Computed values

| Compound | Space group | System | expt. | Functional | Remark | Net moment [μB/atom] |
|---|---|---|---|---|---|---|
| Fe5BGe2 | I4/mcm | +1% biaxial strain in the (100) plane | - | r2SCAN | - | 1.41 |
| Mg$_2$Mn$_2$S$_3$Se | R3m | at the lattice parameters of Mg$_2$Cd$_2$S$_3$Se | - | rSCAN | - | 1.25 |
| vanadium(IV) oxide | Fmm2 | at the lattice parameters of TaO$_2$ | - | rVV10 | - | 0.25 |
| CsErCdTe$_3$ | Cmcm | - | - | HSE06 | - | 0.50 |
| Ta$_4$RuCo$_7$ | P2/m | under biaxial strain of +2.4% in the (001) plane | - | PBEsol | - | 0.24 |
| MgCrF$_5$ | C2/c | FM configuration | - | PBEsol | - | 0.43 |
| Ti$_2$FeIr$_2$CuGa$_2$ | P$\bar{4}$m2 | under biaxial strain of -1% in the (001) plane | - | BEEF-vdW | - | 0.15 |
| Fe$_5$CoRh$_2$ | I4/mmm | - | - | HISS | - | 2.41 |
| Fe$_3$N$_2$ | I4/mmm | magnetic ordering: ferromagnetic | - | rSCAN | - | 1.78 |
| MnTeS$_2$ | R$\bar{3}$m | under biaxial strain of +1% in the (0001) plane | - | LDA | - | 0.48 |
| bismuth cobaltate | R3m | - | - | PBEsol | - | 0.28 |
| Ni$_2$Pd$_5$ | C2/m | - | - | PBEsol | - | 0.48 |
| Ru$_3$CoPtNi | P4mm | - | - | PBEsol | - | 0.19 |
| CrCoGe | P$\bar{6}$2m | - | - | r2SCAN | doubtful: it relaxed to a cell whose proportions differ from the given one's by over 8% | 1.39 |
| Co2Ir3Al4 | Pmmm | spins up-up-down | - | LDA | - | 0.13 |
| Fe$_2$CoMn$_3$ | P2/m | at p = 4 GPa | - | v2-sregTM | - | 0.00 |
| TaMnNiRh | I$\bar{4}$m2 | - | - | AM05 | - | 0.00 |
| MnFe$_3$Pt$_3$Ni | Pmm2 | - | - | PBEsol | - | 1.68 |
| ZrMn2Pd9 | P4/mmm | - | - | r2SCAN | - | 0.77 |
| MnS$_6$F$_2$ | C2/m | under biaxial strain of -3.6% in the (010) plane | - | HSE06 | - | 0.56 |
| Fe$_3$Pt$_2$Pd | P4/mmm | 120° spin-spiral state | - | WC | - | 0.00 |
| LaNi7O12 | Im-3 | - | - | N12 | - | 0.18 |
| NiAs-type chromium(II) telluride | - | - | saturation moment per atom = 1.25 μB (0 K) | r2SCAN | - | 2.00 |
| Mo4Cr3WMn4Ga4 | P-43m | - | - | r2SCAN | doubtful | 1.17 |
| Ir$_2$Co$_7$Ni | P3m1 | at p = 5 GPa | - | r2SCAN-L | - | 1.31 |
| CrPt$_9$Ag$_2$ | P4/mmm | - | - | PBEsol | doubtful | 0.22 |
| CaFeOTe | P2$_1$/m | - | - | PBEsol | - | 0.00 |
| CoPt | R$\bar{3}$m | at p = 9 GPa | CoPt (tetragonal, P4/mmm) at ambient pressure: saturation moment per atom = 1.18 μB (low temperature) | r2SCAN | - | 1.09 |
| Cu$_2$RhCo$_4$Ni | P4/mmm | - | - | HSE06 | - | 1.20 |
| LaMn$_2$SiN | Cmcm | uniaxially strained by +1.5% along [100] | - | HSE06 | - | 0.00 |
| ZnCoC$_4$N$_4$Se$_4$ | I$\bar{4}$ | - | - | HISS | - | 0.21 |
| MnNi$_7$ | Fm$\bar{3}$m | at p = 16 GPa | - | HSE06 | - | 1.15 |